Calculated properties

SrTiO3 (perovskite, 4 f.u. cell, 1 Mg in place of Ti, 2 La in place of Sr), most stable configuration found, fully relaxed, P1 symmetry, pseudocubic a ≤ b ≤ c by r2SCAN+rVV10 (remark: not checked against measurements) => lattice constant a 3.910 Å, lattice constant b 3.911 Å, lattice constant c 3.912 Å, volume per formula unit 59.82 Å³, mean bond angle at the anions that join octahedra 163.4 degrees, largest deviation of a cell angle from 90° 0.3 degrees
CH3CH(CH2)OH* dissociation to CH3C(CH2)OH* + H* at the (111) surface of copper by rev-vdW-DF2 => C-H distance in the transition state (breaking bond) 1.55 Å, magnitude of the transition state's imaginary frequency (rigid slab) 957 cm-1, net Bader charge on the adsorbate in the transition state -0.23 e, zero-point correction to the forward barrier -0.19 eV